DFT results

| formula | system | method | remark | defect concentration for a 10% reduction in lattice thermal conductivity at room temperature [cm^-3] | defect concentration for a 50% reduction in lattice thermal conductivity at room temperature [cm^-3] |
|---|---|---|---|---|---|
| zincblende SiC | H atom occupying a C lattice site, charge +3, no free-carrier scattering | HSE06 (partly with r2SCAN force constants) + T-matrix and Boltzmann transport | the same calculation in r2SCAN missed its lab check on dopants that give free carriers; the defect's scattering is probably a little low; from a small supercell, whose images affect the defect strongly; rough, as an atom is too loosely held to be harmonic | 1.8e+18 | 3.7e+19 |